First-principles data

intermetallic OsIn3 [P42/mnm] was studied in r2SCAN meta-GGA, where its ΔH_f equals -0.08 eV/atom.